crystal & symmetry & functional & remark & formation energy from the elements [eV atom⁻¹] \\
\hline
Tl2NaIrF6 & Fm-3m & WC & doubtful: it includes the strain energy of another functional's geometry & -1.82 \\
PbSi6C & P3m1, No. 156 & r2SCAN & - & 0.47 \\